Simulation summary

NaV2O4 [C2/c] by vdW-DF-cx → formation energy -2.35 eV per atom
orthorhombic Ru₂Si₃ by rev-vdW-DF2 → formation energy -0.59 eV per atom
H1 K1 O1 [P2₁/c] by MS2 → formation energy -1.33 eV per atom; vs experiment: H1 K1 O1 (P21/m): formation enthalpy = -424.8 kJ/mol (298 K)
Ga2 O4 Sr1 [P2₁/c] by DFT-PBE → formation energy -2.22 eV per atom